Compound, Symmetry, Method, Remark, Result
monoclinic Tl2Li3I5, C2/m, LDA, doubtful: this method may have relaxed the cell to another structure than the given one, formation energy from the elements -1.43 eV/atom
hexagonal HfZr2, P6/mmm, TM, -, D(E) averaged from about 0.2 eV below to about 0.2 eV above EF 0.753 states/eV per atom; average Fermi velocity 3.590 10⁵ m/s